Calculated properties

With r2SCAN on HSE06 geometries, we obtain for a Tc(i) center in Si (charge 0, spin 1/2, about D2d symmetry, nucleus: Si with 4 Si at 2.33 to 2.39 Å and 1 Tc at 2.45 Å, 2.45 Å from the atom with the most spin, mean of 4 alike) (remark: sensitive to the k-mesh; the isotropic part lacks core polarization) a ²⁹Si a_iso of -13.6 MHz and an A_dip(²⁹Si) (A∥ = A_iso + 2A_dip) of -9.53 MHz. With r2SCAN+rVV10, we obtain for one Cu atom on free-standing monolayer h-BN with a four-atom hole (one N and its three neighbours) whose 6 rim atoms each carry one H (where it lands, in a periodic sheet of 74 atoms) a highest occupied molecular orbital (HOMO) energy with respect to the vacuum on the atom's side of the sheet of -4.44 eV and an energy of the lowest unoccupied state referenced to the atom-side vacuum level of -2.92 eV.